Task: estimate the DFT (r2SCAN) result for WMoAgAl$_5$ in P4/mmm.
Answer: calculated bandgap energy 0.00 eV

Q: What does DFT (r2SCAN) give for SnSi3 in P3m1 (-2.4% biaxial strain in the (0001) plane, other dimensions held)?
A: The calculated bandgap energy is 0.00 eV.

Q: What does PW91 give for elemental lithium (Li) in Im$\bar{3}$m?
A: The calculated bandgap energy is 0.00 eV.
Experiment gives Li (Im-3m) a band gap of 0 eV (bcc, a metal, no gap).

Q: What does rev-vdW-DF2 give for InGaAlP$_3$ in P3m1?
A: The calculated bandgap energy is 0.90 eV.

Task: estimate the PW91 result for Al$_3$InP$_4$ in P$\bar{4}$3m.
Answer: calculated bandgap energy 1.80 eV

Task: estimate the HSE06@PBE result for antifluorite disodium telluride (ε_[110] = -0.8%, uniaxial).
Answer: calculated bandgap energy 2.83 eV

Task: estimate the DFT (r2SCAN) result for tungsten diarsenide (WAs$_2$) in C2/m.
Answer: calculated bandgap energy 0.00 eV

Task: estimate the r²SCAN0 result for hexagonal cadmium monosulfide.
Answer: calculated bandgap energy 3.27 eV
In the lab, it shows a band gap of 2.4 eV (greenockite).

Task: estimate the GW (G₀W₀@PBEsol) result for LiMgAs in F-43m (at 5 GPa).
Answer: calculated bandgap energy 1.95 eV

Q: What does LDA (VWN) give for Ba$_3$SrN$_2$Br$_2$ in Pm?
A: The calculated bandgap energy is 1.02 eV.

Task: estimate the GW (G₀W₀@PBE) result for galena (lead monosulfide) (+2.4% isotropic strain within the (001) plane).
Answer: calculated bandgap energy 0.88 eV
In the lab, unstrained PbS (Fm-3m) shows a band gap of 0.4 eV (bulk).

Task: estimate the DFT (r2SCAN) result for Ti2NbRu3 in P4/mmm.
Answer: calculated bandgap energy 0.00 eV

Q: What does HSE06@PBE give for defect chalcopyrite HgAl$_2$Se$_4$?
A: The calculated bandgap energy is 2.39 eV.

Task: estimate the DFT (LDA) result for LaHg$_2$ in P6/mmm.
Answer: calculated bandgap energy 0.00 eV

Task: estimate the hybrid DFT (HSE06) result for Al$_2$AsSb in P$\bar{4}$m2 (ε_[001] = +1.2%, uniaxial).
Answer: calculated bandgap energy 1.41 eV

Q: What does DFT-PBEsol give for Sr$_2$SeO in P4/mmm?
A: The calculated bandgap energy is 1.89 eV.

Task: estimate the HSEsol result for LaNbSe$_4$ in C2/c.
Answer: calculated bandgap energy 0.48 eV

Task: estimate the hybrid DFT (HSE06) result for K$_4$BrCl$_3$ in Pm$\bar{3}$m.
Answer: calculated bandgap energy 6.16 eV

Q: What does DFT (LDA) give for 2H-zinc monosulfide?
A: The calculated bandgap energy is 2.20 eV.
Experiment gives it a band gap of 3.91 eV (2H, 2 K, gap at Gamma).

Task: estimate the DFT-PBEsol result for IrAg in P$\bar{6}$m2 (lattice parameters set to IrCu values).
Answer: calculated bandgap energy 0.00 eV

Task: estimate the DFT-PBEsol result for Rb$_2$IF in P4/mmm.
Answer: calculated bandgap energy 3.88 eV

Q: What does DFT-PBEsol give for GaB2N2P in I-4m2 (+2.4% biaxial strain in the (001) plane)?
A: The calculated bandgap energy is 0.78 eV.

Task: estimate the GW (G₀W₀@PBE) result for strontium monosulfide (SrS) in Fm$\bar{3}$m (lattice parameters set to CaS values).
Answer: calculated bandgap energy 3.27 eV
Measurements on unstrained SrS (face-centred cubic, Fm-3m) find a band gap of 4.3 eV.

Q: What does DFT-PBE give for VWCS in R3m?
A: The calculated bandgap energy is 0.00 eV.